Simulation summary

Crystal  Symmetry  Theory  Remark  ΔE_mix vs. R3m ScSnSbTe4 and R3m ScGeSbTe4 [meV atom⁻¹]
monoclinic SnSc2GeSb2Te8  No. 6  LDA  doubtful: it includes the strain energy of another functional's geometry  3.613